Formula	Space group	Theory	Bulk modulus [GPa]
rhombohedral V3Cr3Ge2	R32, no. 155	PET-OMat-S (machine-learned potential)	203
tetragonal Fe3Pd5	P4/mmm, no. 123	PET-OMat-S (machine-learned potential)	138
orthorhombic Y4SnPTe2	Imma, no. 74	PET-OMAD-S (machine-learned potential)	67
trigonal Mg2Hg2SSe3	P3m1, no. 156	PBEsol	51